Formula & Space group & Functional & Result \\
\hline
La$_3$N$_2$Br$_3$ & Cmcm & r2SCAN+rVV10 & occupation n_4p per Br atom 5.3; centroid of the occupied Br 4p PDOS (E$_{VBM}$ = 0) -3.50 eV \\
intermetallic NbVPd$_4$ & C2/m & r2SCAN & occupation n_4d per Nb atom 4.1; occupied Nb 4d band center relative to the Fermi level -2.80 eV; occupation n_3d per V atom 3.7; occupied V 3d band center relative to the Fermi level -1.73 eV; occupation n_4d per Pd atom 9.2; occupied Pd 4d band center relative to the Fermi level -3.43 eV \\
Cd2NiF6 & P42/mnm & r2SCAN+U & m*$_{DOS}$ (electrons) 0.48 m₀; N$_C$ (300 K) 8.2e+18 per cm³; ΔE to next CB (same spin) 1.54 eV; hole effective mass 4.1 m₀; DOS effective mass m*$_{DOS}$ (holes) 3.4 m₀; effective density of states in the valence band at 300 K 1.5e+20 per cm³ \\
intermetallic Fe$_4$RhPd & F$\bar{4}$3m & r2SCAN & average net Bader charge per Fe atom 0.23 e; average net Bader charge per Rh atom -0.47 e; average net Bader charge per Pd atom -0.46 e \\
intermetallic MgIn$_2$Ga & P4/mmm & r2SCAN & average net Bader charge per Mg atom 1.50 e; average net Bader charge per In atom -0.46 e; average net Bader charge per Ga atom -0.57 e \\
intermetallic Ag$_5$Al$_2$ & C2/m & r2SCAN & occupation n_4d per Ag atom 9.8; occupied Ag 4d band center relative to the Fermi level -5.37 eV; occupation n_3p per Al atom 2.6; occupied Al 3p band center relative to the Fermi level -3.67 eV \\
I3Cl & Cmc21 & r2SCAN+rVV10 & electron effective mass along the c axis 1.6 m₀; electron mass parallel to the b-axis 3.8 m₀; effective mass of electrons along the crystallographic a axis 8.3 m₀ \\
cesium neptunium oxide (Cs$_2$Np$_2$O$_7$) & C2/m & r2SCAN shifted to the HSE06 gap & n(0) 1.90; optical permittivity ε$_{opt}$ 3.62; refractive index at 589 nm 1.95; zero-frequency electronic birefringence Δn(0) 0.125; Δn at 589 nm 0.145; ν$_d$ 23 \\
Ba4Bi3ZnO12 & Im-3m & r2SCAN & Bi–O nearest-neighbor distance 2.10 angstrom; Zn–O nearest-neighbor distance 2.14 angstrom; Ba–O nearest-neighbor distance 3.00 angstrom \\
K2CrCl4 & I4/mmm & r2SCAN+U+rVV10 & J$_s$ 0.25 T; spin polarization at the Fermi level 100 % \\
aluminum tin tantalum oxide (AlSnTaO$_6$) & P$\bar{3}$1c & r2SCAN shifted to the HSE06 gap & n$_o$(589 nm) 2.08; refractive index n$_c$ at 589 nm 2.01 \\
SrUO$_2$(TeO$_3$)$_2$ & C2/m & r2SCAN+rVV10 & mean Sr Bader volume 17.3 Å³; mean U Bader volume 14.6 Å³; mean Te Bader volume 18.4 Å³; mean O Bader volume 15.4 Å³ \\
Sc2GaAlC & P4/mmm & r2SCAN & elastic stiffness C11 251 GPa; elastic stiffness C12 18.9 GPa; elastic stiffness C13 67.5 GPa; elastic stiffness C33 238 GPa; elastic stiffness C44 105 GPa; elastic stiffness C66 75.2 GPa \\
Sr2OsN4 & P21/m & r2SCAN & electron effective mass m* 1.20 m₀ \\
potassium sodium copper fluoride (KNa$_2$CuF$_8$) & P$\bar{1}$ & r2SCAN & convex hull distance ΔE$_{hull}$ 46 meV per atom; E$_{coh}$ 3.26 eV atom⁻¹; density 3.19 g/cm^3 \\
intermetallic Fe$_5$Co$_3$ & P4/mmm & r2SCAN & 3d-projected local density of states at the Fermi level per eV per iron atom 0.23; 3d-projected local density of states at the Fermi level per eV per cobalt atom 0.16 \\
intermetallic TaMnFeAl & F$\bar{4}$3m & r2SCAN & heat of formation -0.19 eV atom⁻¹ \\
La2BeSiN & P21/m & r2SCAN & 450 nm reflectance 32 %; 550 nm reflectance 38 %; 633 nm reflectance 39 %; 650 nm reflectance 39 % \\
K2LiVF6 & Fm-3m & r2SCAN+U & occupation n_3p per K atom 6.0; centroid of the occupied K 3p PDOS (E$_{VBM}$ = 0) -12.51 eV; occupation n_3d per V atom 2.9; centroid of the occupied V 3d PDOS (E$_{VBM}$ = 0) -2.45 eV; occupation n_2p per F atom 5.7; centroid of the occupied F 2p PDOS (E$_{VBM}$ = 0) -4.61 eV \\
melilite-type Ba$_2$MgGe$_2$O$_7$ & - & HSE06 & calculated band gap 5.52 eV \\
intermetallic AgAl$_3$ & Pmmn & r2SCAN & Ag–Al nearest-neighbor distance 2.75 angstrom; Al–Al nearest-neighbor distance 2.80 angstrom \\
Na$_2$Cr$_2$SbS$_6$ & C2/m & r2SCAN shifted to the HSE06 gap & calculated absorption threshold measured from the band-gap energy 1.68 eV; threshold energy for direct absorption of 10 per micrometer 2.45 eV; α$_{direct}$ at λ = 589 nm 0.00 per μm; ideal solar conversion efficiency of a 0.5 micron thick PV cell without phonon-assisted absorption 2.6 % \\
rubidium potassium plutonium bromide (Rb$_2$KPuBr$_6$) & P2$_1$/c & r2SCAN+U & net magnetic moment μ 0.50 μ_B/atom \\
barium cerium chromium oxide (Ba$_3$CeCr$_2$O$_9$) & C2 & r2SCAN+U & convex hull distance ΔE$_{hull}$ 67 meV per atom; density 6.48 g/cm^3 \\
BiScO3 & Pnma & r2SCAN & B/G ratio 2.10; P-wave velocity V$_P$ 5.84 km s⁻¹; S-wave velocity V$_S$ 3.15 km s⁻¹; Debye sound velocity v$_D$ 3.52 km s⁻¹; T$_{Debye}$ 445 K; minimum lattice thermal conductivity 1.2 W/m·K \\
BaB$_4$O$_6$F$_2$ & P2$_1$/c & r2SCAN & B/G ratio 1.58; P-wave velocity V$_P$ 5.05 km s⁻¹; S-wave velocity V$_S$ 2.96 km s⁻¹; Debye sound velocity v$_D$ 3.28 km s⁻¹; T$_{Debye}$ 436 K; minimum lattice thermal conductivity 1.2 W/m·K \\
intermetallic PdPtGa & Pnma & r2SCAN & interband contribution to ε$_2$ at 0.5 eV 37; interband contribution to ε$_2$ at 0.75 eV 43; interband contribution to ε$_2$ at 1 eV 35; interband contribution to ε$_2$ at 1.25 eV 32; interband contribution to ε$_2$ at 1.5 eV 30; interband contribution to ε$_2$ at 2 eV 22 \\
K2Sr3Br8 & C2/m & r2SCAN+rVV10 & elastic stiffness C46 0.8 GPa \\
Sr$_2$Pd(OH)$_8$ & P2$_1$/c & r2SCAN & mean Sr Bader volume 16.7 Å³; mean Pd Bader volume 10.9 Å³; mean O Bader volume 14.9 Å³; mean H Bader volume 2.0 Å³ \\
indium tantalum oxide (InTa$_3$O$_9$) & Pnma & r2SCAN & convex hull distance ΔE$_{hull}$ 91 meV per atom; E$_{coh}$ 6.78 eV atom⁻¹; density 9.02 g/cm^3; formation energy with SOC -2.783 eV atom⁻¹ \\
monoclinic Ca2RuF8 & C2/m & r2SCAN & V/N 13.5 A^3/atom \\
Sc$_2$MgAu$_2$Zn$_2$Al & P$\bar{4}$m2 & r2SCAN & elastic shear modulus 40.9 GPa; elastic modulus (E) 108 GPa; Poisson's ratio σ 0.32; density 8.00 g/cm^3; bulk modulus B 101 GPa; elastic anisotropy (universal index) 2.1 \\